Calculated properties

BaPb2Ti3O9 (space group P3m1) was studied in MACE-MPA-0 (machine-learned potential), where its ΔEf equals -2.72 eV/atom.

Within DFT-PBEsol, the (0 1 0) surface of PtNiSi2 (space group Pmc21) (thickness t = 5.9 Å) (remark: doubtful: it includes the strain energy of another functional's geometry) is found to have a surface energy σ of 2.42 J/m2.

Sr2Br2ClI (space group P3m1) was studied in PET-OMAD-S (machine-learned potential), where its volume equals 45.4 A^3/atom.

Neutral antisite Al on the Ga sublattice in a sheet of InGa2Al3Te6 (calculated in a cell of 36 atoms) was studied in HSEsol (remark: doubtful), where its ionization energy equals 5.62 eV.

Within HSE06@PBE, the (100) surface of CsCNO (space group Pnma) (11.7 Å film) is found to have a calculated bandgap energy of 5.66 eV.

Within MACE-MPA-0 (machine-learned potential), Li8Cd4Sn3Pd (space group Pm-3m) is found to have a ΔEf of -0.34 eV/atom.

Experimentally, SnS (Pnma) has an ionisation energy of 4.71 eV (single crystal, 300 K, XPS). Within HSE03, the (0 1 0) surface of SnS (space group Pnma) (thickness t = 8.0 Å) is found to have an ionization energy of 5.41 eV.

The (11-20) surface of HfMoN2 (space group P-6m2) (thickness t = 5.9 Å) was studied in DFT-PBE, where its work function equals 3.99 eV.